{"compound": "the reactant complex of the gas-phase protolysis WOCl4 + (CH3)3CNH2 → WO((CH3)3CNH)Cl3 + HCl", "system": "singlet", "method": "ωB97X-D3(BJ)", "entropy at 298 K and 1 bar relative to the separated reactants [J/(mol K)]": -179.5, "total Hirshfeld charge on the first reactant's atoms [e]": -0.16}